Compound  Symmetry  Case  Functional  Remark  Result  measured
zinc perrhenate (ZnRe<sub>2</sub>O<sub>8</sub>)  P-3m1, No. 164  (0001) surface  HSE06, as a correction to r2SCAN+rVV10  -  HSE06 depth of the valence band maximum below the vacuum level 10.04 eV; electron affinity χ calculated with HSE06 4.57 eV  -
TbAgSe<sub>2</sub> (terbium silver selenide)  I4<sub>1</sub>md, No. 109  (1 0 0) surface, atoms: as cut, against: GaAs  HSE06, as a correction to r2SCAN+rVV10  4f levels left out  HSE06 depth of the valence band maximum below the vacuum level 4.04 eV; electron affinity χ calculated with HSE06 2.59 eV  -
CaMg2As2  P-3m1  (10-11) surface  HSE06, as a correction to r2SCAN+rVV10  -  HSE06 depth of the valence band maximum below the vacuum level 3.86 eV; hybrid-functional (HSE06) electron affinity at the most stable facet 2.05 eV  -
CdBe<sub>4</sub>Te<sub>5</sub> (cadmium beryllium telluride)  I-4, No. 82  (3 1 2) surface, against: water  HSE06, as a correction to r2SCAN+rVV10  -  HSE06 depth of the valence band maximum below the vacuum level 5.63 eV; electron affinity χ calculated with HSE06 2.88 eV  -
Cs4IrO4  C2/m  (010) surface  HSE06, as a correction to r2SCAN+rVV10  -  HSE06 depth of the valence band maximum below the vacuum level 4.22 eV; electron affinity χ calculated with HSE06 1.93 eV  -
indium gallium zinc oxide (ZnInGaO<sub>4</sub>)  P2<sub>1</sub>/m, No. 11  (0 0 1) surface  HSE06, as a correction to r2SCAN+rVV10  -  HSE06 depth of the valence band maximum below the vacuum level 7.41 eV; hybrid-functional (HSE06) electron affinity at the most stable facet 4.49 eV  -
zincblende indium antimonide(1 1 0) surface  -  -  HSE06, as a correction to r2SCAN+rVV10  -  HSE06 depth of the valence band maximum below the vacuum level 4.77 eV; hybrid-functional (HSE06) electron affinity at the most stable facet 4.16 eV  ionisation energy 4.77 eV (single crystal, (110) face, photoelectric threshold), electron affinity 4.59 eV (single crystal, (110) face, photoelectric threshold minus gap)
Ba2CaO3  P-3m1  (10-12) surface  HSE06, as a correction to r2SCAN+rVV10  -  HSE06 depth of the valence band maximum below the vacuum level 4.17 eV; hybrid-functional (HSE06) electron affinity at the most stable facet 0.52 eV  -
stannite Ag2CdGeSe4  I-42m  (001) surface  HSE06, as a correction to r2SCAN+rVV10  -  HSE06 depth of the valence band maximum below the vacuum level 5.41 eV; electron affinity χ calculated with HSE06 4.54 eV  -
MnSn<sub>2</sub>O<sub>6</sub> (manganese tin oxide)  P4<sub>2</sub>/mnm, No. 136  (1 1 0) surface  HSE06, as a correction to r2SCAN+U+rVV10  -  HSE06 depth of the valence band maximum below the vacuum level 8.77 eV; hybrid-functional (HSE06) electron affinity at the most stable facet 6.26 eV  -
Ag<sub>2</sub>BeSiTe<sub>4</sub>(1 0 2) surface  I-4, No. 82  -  HSE06, as a correction to r2SCAN+rVV10  -  HSE06 depth of the valence band maximum below the vacuum level 5.51 eV; hybrid-functional (HSE06) electron affinity at the most stable facet 3.70 eV  -
ZnIn<sub>2</sub>SiAs<sub>4</sub>(1 1 0) surface  I-42m, No. 121  -  HSE06, as a correction to r2SCAN+rVV10  from the mean of two faces 0.3 eV apart  HSE06 depth of the valence band maximum below the vacuum level 5.33 eV; hybrid-functional (HSE06) electron affinity at the most stable facet 4.16 eV  -
CuNiCr<sub>2</sub>O<sub>8</sub> (copper nickel chromium oxide)  P-1, No. 2  (0 1 -2) surface  HSE06, as a correction to r2SCAN+U+rVV10  about 1.1 eV more on a face of like energy  HSE06 depth of the valence band maximum below the vacuum level 8.60 eV; hybrid-functional (HSE06) electron affinity at the most stable facet 5.75 eV  -
Cu<sub>3</sub>TaSe<sub>2</sub>S<sub>2</sub>(1 1 0) surface  Cmm2, No. 35  atoms: as cut  HSE06, as a correction to r2SCAN  -  HSE06 depth of the valence band maximum below the vacuum level 4.81 eV; electron affinity χ calculated with HSE06 2.15 eV  -
CdZn<sub>2</sub>Te<sub>3</sub> (cadmium zinc telluride)  Cc, No. 9  (0 1 0) surface  HSE06, as a correction to r2SCAN+rVV10  -  HSE06 depth of the valence band maximum below the vacuum level 5.66 eV; electron affinity χ calculated with HSE06 3.65 eV  -
chalcopyrite copper gallium diselenide(1 1 0) surface  -  -  HSE06, as a correction to r2SCAN+rVV10  -  HSE06 depth of the valence band maximum below the vacuum level 5.62 eV; electron affinity χ calculated with HSE06 4.23 eV  CuGaSe2 (I-42d): electron affinity 4 eV